Calculated properties

| compound | symmetry | system | theory | remark | ΔM_tot per vacancy [Bohr magnetons] |
|---|---|---|---|---|---|
| Hf4Al3C6 | P63/mmc | neutral C vacancy defect (VC) | r²SCAN | - | 0.00 |
| Ag2CdSiTe4 | I-4 | neutral Te vacancy | r2SCAN+rVV10 | - | 0.00 |
| příbramite (copper antimony diselenide) | Pnma | neutral Sb vacancy defect (VSb) | r2SCAN+rVV10 | - | 0.00 |
| Ti2MnPdSb2 | R3m | neutral Pd vacancy defect (VPd) | r²SCAN | - | 0.11 |
| NbSiO4 | I41/a | neutral Si vacancy defect (VSi) | r²SCAN | - | 4 |
| Gd3Y13O24 | P1 | neutral Gd vacancy | r²SCAN | - | 8 |
| Ba2In2O5 | Ima2 | neutral Ba vacancy | r²SCAN | unsure | 0.00 |
| MgGa2SiN4 | I-42m | neutral N vacancy defect (VN) | r²SCAN | - | 1 |
| Sr2FeCrAsO3 | P4/nmm | neutral O vacancy defect (VO) | r²SCAN | - | 0.15 |
| AgBiI4 | Imma | neutral Bi vacancy | r²SCAN | unsure | 0.00 |
| cubic quadruple perovskite CaMn7O12 | - | neutral O vacancy defect (VO) | r²SCAN | - | 2 |
| Hf3Al4C6 | R-3m | neutral C vacancy defect (VC) | r²SCAN | - | 0.00 |
| SmTaN2 | Pnma | neutral N vacancy | r²SCAN | 4f moments left out | 0.00 |
| RuNbO4 | I41md | neutral O vacancy defect (VO) | r2SCAN+rVV10 | - | 0.02 |
| Cu2In2SeS3 | C2 | neutral S vacancy defect (VS) | r²SCAN | - | 0.00 |
| AgHg2AlTe4 | I-42m | neutral Te vacancy | r2SCAN+rVV10 | - | 0.00 |
| Ta4N5 | I4/m | neutral N vacancy defect (VN) | r²SCAN | - | 0.00 |
| AgZn2GaSe4 | I-42m | neutral Ga vacancy defect (VGa) | r²SCAN | - | 1 |
| NdPtSi | I41md | neutral Pt vacancy | r²SCAN | 4f moments left out | 0.00 |
| YMg2Pt | Cmcm | neutral Mg vacancy defect (VMg) | r²SCAN | - | 0.00 |
| Y2ZrN3 | P-3m1 | neutral N vacancy defect (VN) | r²SCAN | - | 0.00 |
| La3Ru | Pnma | neutral La vacancy defect (VLa) | r²SCAN | - | 0.47 |
| IrZn3 | Pm-3m | neutral Ir vacancy | r²SCAN | - | 0.00 |
| ordered Mg0.5Hg0.5Se | Pmn21 | neutral Hg vacancy defect (VHg) | r2SCAN+rVV10 | - | 0.00 |
| chalcopyrite zinc tin phosphide | - | neutral Zn vacancy defect (VZn) | r2SCAN+rVV10 | - | 0.00 |
| CsMgScSe3 | Cmcm | neutral Se vacancy defect (VSe) | HSE06 | - | 0.00 |
| YCoNi | Imma | neutral Y vacancy | r²SCAN | - | 0.71 |
| Sr4MgFe3O12 | Im-3m | neutral O vacancy defect (VO) | r²SCAN | - | 0.78 |
| chalcopyrite ZnSiP2 | I-42d | neutral Zn vacancy | r²SCAN | - | 1.76 |
| BiAlTeCl4 | I-4 | neutral Te vacancy | r2SCAN+rVV10 | - | 0.00 |
| Pb4ZnTiNb2O12 | Pm | neutral O vacancy | r²SCAN | - | 0.00 |
| Li2Mn3Si3O10 | C2/c | neutral O vacancy defect (VO) | r2SCAN+U | - | 0.00 |